With r2SCAN0, we obtain for tetragonal LuNi$_{2}$B$_{2}$C (lutetium nickel borocarbide) (I4/mmm) a lattice constant a of 3.452 Å and a lattice constant c of 10.338 Å. Measurements on it find a = 3.462 Å (298 K).
With PBEsol, we obtain for cubic Laves phase ytterbium dialuminide a volume of 19.7 Å³/atom.